Calculated properties

According to LDA, the (100) CrCS surface [Pmn2_1] (7.2 Å thick film) (remark: doubtful: the cell's symmetry or starting geometry may have kept it from a lower structure) has a density of states within about 0.2 eV of the Fermi level of 0.495 states/eV per atom.
According to LDA, SnPtS2Se2 [C2/m] has a density of states within about 0.2 eV of the Fermi level of 0.072 states/eV per atom.
According to PBE, MgPb [Pmma] (remark: doubtful) has a density of states within about 0.2 eV of the Fermi level of 0.397 states/eV per atom.
According to r2SCAN, a 2D slab of VSnSe4 [C2/m] (2 layers thick) has a density of states within about 0.2 eV of the Fermi level of 0.462 states/eV per atom and a largest spin moment on one atom of 1.374 μB.
At the LDA (VWN) level, the (110) InGa surface [Pm-3m] (12.5 Å thick film) (remark: doubtful) shows a density of states within about 0.2 eV of the Fermi level of 0.511 states/eV per atom.
At the PBEsol+D3(BJ) level, a (010) film of Zn2Al3 (about 14 Å thick ({110} on the underlying cubic axes), with Sn for the outermost Al) shows a density of states within about 0.2 eV of the Fermi level of 0.332 states/eV per atom.
According to PBEsol, the (010) TiWSi4 surface [Amm2] (6.7 Å thick film) has a density of states within about 0.2 eV of the Fermi level of 0.593 states/eV per atom.
At the PBEsol level, the (100) RhNiAs surface [P4/nmm] (7.1 Å thick film) shows a density of states within about 0.2 eV of the Fermi level of 0.609 states/eV per atom.